Cl on O's site in amorphous In-Ga-Zn oxide (In:Ga:Zn = 1:1:4), mean over sites by DFT-HSE06 (remark: a learned potential made the glass; not checked against measurements; a lower hop is often missed; one hop doesn't show how mobile it is) → minimum migration barrier for a single Cl hop in the +1 charge state 1.32 eV
otherwise H-covered diamond(001)-2×1, reaction H(g) + SiH2Cl* → SiH2* + HCl(g) (abstraction by a radical) at a surface C atom, a neighbouring C bears H, 1.01 nm² cell by ωB97M-V//r2SCAN+rVV10 with a CCSD(T) cluster correction (remark: r2SCAN+rVV10 missed its lab check on barriers) → energy barrier measured from the adsorbed state 0.83 eV, TS energy vs. separated reactants 0.85 eV, reverse barrier from the adsorbed products 0.69 eV, max(Ej − Ei) over all states i and later states j of the reaction path, including the desorbed state 0.85 eV
V_O in a-Ga-Zn-O (Ga:Zn = 2:1), 168-atom model no. 7 by HSE06 + transition-state theory with r2SCAN prefactors (remark: a learned potential made the glass; not checked against measurements; corrected for the glass's own relaxation) → log₁₀(D₀ / cm² s⁻¹) for charge state +2, 100–400 °C -1.3
silicon dangling bond with two Si neighbors and one O neighbor, near the interface between Si(001) and HfO2, 0.6 Å into the Si from interface 2, the lower (001) face of Si against HfO2, total charge 0, reaction: among the atoms of Si• + HF, a step that breaks Hf-F and O-Hf and forms Si-F by HSE06 + transition-state theory with a kT/h prefactor (remark: one path at one site in one model; a more direct path may be much lower; the reactants have a lower arrangement; not checked against measurements) → log10 of the forward rate per second at 125 °C 6.7, log10 of the forward rate per second at 400 °C 9.5
Ru(0001) slab with H adatoms in threefold fcc sites at full monolayer coverage, N atom (in C8H23N2Si; bonded to 2 C and Si) of reacted SiH2(NEt2)2 (turned into C8H23N2Si (with H from the slab, on Ru)), adsorbate coverage of 0.63 per nm² by PBEsol ΔSCF on r2SCAN+rVV10 geometries (remark: its lab check passed, but had no case like this; other products may be lower) → EB(N 1s) (EF = 0, calibrated to one experimental line) 398.65 eV
H/Si(110) (H-capped everywhere but the reacting site), band of the As-H stretch of AsH2 bonded to Ge (one mode per cell) at the reacting site after the step AsH3(g) → AsH2* + H* (at two bonded surface atoms (bare Ge and bare Ge)), supercell cross-section 1.3 nm² by r2SCAN+rVV10 (remark: not checked against measurements; the product may have lower forms) → infrared intensity per cell for polarization perpendicular to the surface 0.0 km/mol
fragmentation of adsorbed Al(CH3CH(CH2)CH3)3 into surface-bound Al(CH3CH(CH2)CH3)2 and CH3CH(CH2)CH3 species on the (110) face of RuAl terminated by aluminum and ruthenium by RPBE//rev-vdW-DF2 (remark: this method puts whole depositions too far uphill) → reaction energy for separately adsorbed reactants and products -0.51 eV
alpha-quartz SiO2 (P3221), Sn_Si–S_O, spin-polarized, total moment 0 μB at charge state +2 and 1 μB at charge state +1, not the lowest-energy structure but a metastable one at charge state +2 by DD-r2SCAN (remark: it has rearranged away from the named sites; one charge is never the lowest (negative U); a lower electronic state was found; one vibration describes it poorly; such values missed their lab check) → Huang–Rhys factor S for relaxation in charge state +2 from the geometry of charge state +1 96, effective phonon energy at charge +2, +2/+1 configuration coordinate 29 meV, Huang–Rhys factor S for relaxation in charge state +1 from the geometry of charge state +2 200, effective phonon energy at charge +1, +2/+1 configuration coordinate 19 meV
amorphous InGaZnO4 of low density (5.24 g/cm³), In atom (bonded to 5 O; 3.57 Å from the defect) at an O vacancy with one H 2.4 Å away (charge -1; as H on metal; the missing O was bonded to 1 Ga and 2 Zn; the metals nearest to the vacant site are Zn at 1.5 Å, Ga at 1.6 Å, Zn at 1.6 Å, Zn at 3.5 Å and Ga at 3.6 Å) by HSE06 on r2SCAN geometries (remark: such values missed their lab check, which had only other elements; a learned potential made the glass; metals trap two of the electrons, and in HSE06 such forms are almost never as stable as charge +1) → ¹¹⁵In nuclear quadrupole coupling constant (C_Q) 223 MHz
amorphous ZrSiO4, one H2O molecule, at one cell's bottleneck, in a ring of 1 Zr, 6 Si and 7 O atoms, centred 1.88 Å from the nearest atom of the undisturbed glass, closest contact H to O 1.92 Å, at the transition state by r2SCAN+rVV10 (remark: a learned potential made the glass; for the intact gas, which may also react with the glass; a lower path may be missing) → 7th highest harmonic vibrational wavenumber of the guest in the rigid glass 330 cm⁻¹, 8th highest harmonic vibrational wavenumber of the guest in the rigid glass 260 cm⁻¹
V3Si in the amorphous state, melt-quenched, FM initial guess, ions held fixed by r2SCAN + Kubo-Greenwood on PBEsol geometries (remark: the same calculation in PBEsol missed its lab check on glasses; this functional tends to overestimate metals' moments; a learned potential made the glass) → spin-resolved residual resistivity, spin parallel to the initial moments 340 micro-ohm cm, ρ_res of the spin channel opposite to the starting moments alone 330 micro-ohm cm
AlN, Sc_Al–S_N, lowest-energy configuration for each charge state by DFT-r2SCAN (remark: not checked against measurements) → relaxation volume (charge state +1, electron reservoir at the VBM) 18.9 Å^3, charge-state +1 relaxation volume, Fermi level pinned to the conduction band edge 25.7 Å^3, strain derivative of the defect formation energy, dE_f/dε, for biaxial tension in the (001) plane, q = +1, EF at the VBM -375 meV/%, linear coefficient of E_f(ε) for uniaxial stress in the [100] direction, ε > 0 in tension, charge state +1, εF at the VBM -134 meV/%